Within PBE0, Ac$_4$O$_4$Br$_3$Cl (space group I4mm) (remark: doubtful: it includes the strain energy of another functional's geometry) is found to have an AcOCl–AcOBr mixing energy (P4/nmm endmembers as reference) of 4.177 meV per atom.